Task: estimate the PET-MAD-S 1.6 (machine-learned potential) result for Sr4PbS5 (I4/m).
Answer: mean atomic volume 27.5 Å3/atom